First-principles data

[RPBE ΔSCF on r²SCAN+rVV10 geometries] bare Ir(111) slab, surface Ir atom (bonded to 9 Ir, and to C of the adsorbate; 0.1 Å above the adsorbate-free surface's top heavy atom; one of 2 alike) beside reacted GaMe3 (split into CH3Ga (on Ir) and 2 × CH3 (on Ir)), coverage 0.98 per nm² (remark: its lab check passed, but had no case like this; other products may be lower): Ir 4f7/2 XPS peak position on a Fermi-referenced binding-energy scale calibrated with one measured line = 60.50 eV, Ir 4f7/2 chemical shift referenced to the substrate's own Ir 4f7/2 line = -0.31 eV